First-principles data

crystal & space group & system & method & remark & result & lab value \\
\hline
N₇Sc₄Y₃ & No. 166 & R3̄m site ordering, fraction of unlike pairs = 29% & SCAN & doubtful: it includes the strain energy of another functional's geometry & energy relative to the R3m ordering -0.208 meV/atom & - \\
CO₈Si₃ & No. 5 & - & SevenNet-0 (machine-learned potential) & - & G_H 47.74 GPa; VRH Young's modulus 93.66 GPa; Poisson's ratio from the Hill-averaged bulk and shear moduli -0.019; longitudinal sound speed in the polycrystalline material 6.118 km/s; transverse sound velocity v_t of the polycrystalline aggregate 4.367 km/s; Debye temperature from elastic constants 608.2 K & - \\
Al₈C₃Si₃ & No. 12 & - & SevenNet-0 (machine-learned potential) & doubtful: it relaxed to a cell whose proportions differ from the given one's by over 8%; without LO-TO splitting & highest-frequency Γ mode without LO–TO splitting 651 cm⁻¹ & - \\
indium nitride & No. 187 & - & PBE & - & density of electronic states g(E) within roughly 0.2 eV on either side of the Fermi level 0.173 states/eV per atom; mean Fermi speed 4.004 10⁵ m/s; energy difference ΔE with respect to the wurtzite phase 581.8 meV/atom & - \\
YScAl2N4 & Cm & - & r2SCAN & - & a 10.28 Å; lattice parameter b 3.075 Å; lattice constant c 5.612 Å; D_calc 4.605 g cm⁻³; ⟨d_NN⟩ 2.058 Å; conventional-cell β 97.56 ° & - \\
51R-silicon carbide & No. 160 & - & r2SCAN & - & electron effective mass m* 0.47 m_0 & SiC (alpha, wurtzite, P63mc): electron mass = 0.6 m_e (300 K) \\
La2SSe2 & P-6m2 & -1% biaxial strain in the (10-10) plane & r2SCAN & - & E_strain 1.504 meV/atom; half-trace of the in-plane stress tensor (compression negative) -0.699 GPa & - \\
O₆RuSr₂Ti & No. 123 & +0.8% (001) biaxial strain & PET-OMat-S (machine-learned potential) & - & cell volume per atom 12 A^3/atom & - \\
Sr2SnZrO6 & P4/mmm & - & PBE+U & - & cell volume per atom 14 A^3/atom & - \\
AuIn₃ & No. 123 & - & MACE-MPA-0 (machine-learned potential) & doubtful: it relaxed to a cell whose proportions differ from the given one's by over 8%; without LO-TO splitting & highest-frequency Γ mode without LO–TO splitting 97 cm⁻¹ & - \\
Co₃Pd & No. 44 & AFM stacking of FM (100) layers & PBEsol & - & density of electronic states g(E) within roughly 0.4 eV on either side of the Fermi level 1.906 states/eV per atom; highest spin moment of any atom 1.638 Bohr magnetons; relative energy (reference: run with ferromagnetic initial moments) 257.2 meV per Co atom & - \\
C₆GeSi₅ & No. 156 & - & PBE & doubtful: it includes the strain energy of another functional's geometry & formation energy per atom -0.1 eV atom⁻¹ & - \\
ordered Sc₀.₅Al₀.₅N & No. 33 & -2.25% (100) biaxial strain & LDA & - & electron effective mass m* 0.93 m_0 & - \\
Co₄NiSi₁₀ & No. 139 & -1% (110) biaxial strain & PET-OMat-S (machine-learned potential) & - & cell volume per atom 13 A^3/atom & - \\
MnCrC2 & Amm2 & - & PW91 & doubtful: it includes the strain energy of another functional's geometry & formation energy per atom 0.4 eV atom⁻¹ & - \\
NbO₁₀TaV₂ & No. 38 & - & HSE06 & - & theoretical minimum vertical band gap 2.996 eV & - \\
Mg₂O₃Zn & No. 164 & -1.2% (0001) biaxial strain & r2SCAN & - & directionally averaged hole effective mass (harmonic mean) 1.095 m_0; E_strain 3.672 meV/atom; half-trace of the in-plane stress tensor (compression negative) -4.944 GPa & - \\
CN₂Nb₂Zr & No. 71 & - & PBE & - & density of electronic states g(E) within roughly 0.2 eV on either side of the Fermi level 0.389 states/eV per atom & - \\
Bi₂Te & No. 129 & in the unit cell of Sb₂Te & PBE+D3(BJ) & - & ⟨d_NN⟩ 3.198 Å; average distance from the Bi site to its 4 nearest neighbors 3.218 Å & - \\
AlCu₄In₃O₈ & No. 10 & +1% uniaxial deformation along [001], cell otherwise fixed & PBEsol & - & E_strain 1.295 meV/atom; uniaxial normal stress (compression negative) 3.651 GPa & - \\
Ag₂Al₃Cu₂ & No. 107 & +0.5% (001) biaxial strain & PBEsol & - & density of electronic states g(E) within roughly 0.2 eV on either side of the Fermi level 0.228 states/eV per atom; E_strain 0.181 meV/atom; half-trace of the in-plane stress tensor (compression negative) 0.417 GPa & - \\
Cd₄SSeTe₂ & No. 6 & under 4 GPa & Stillinger-Weber (force field) & without LO-TO splitting & highest-frequency Γ mode without LO–TO splitting 361 cm⁻¹ & - \\
BaBiCdF & No. 129 & ε_[001] = -2%, uniaxial & LDA & - & theoretical band gap E_g 0.0 eV & - \\
ordered Si₀.₅Ge₀.₅ & No. 166 & +0.5% (0001) biaxial strain & PBEsol & - & cell volume per atom 22 A^3/atom & - \\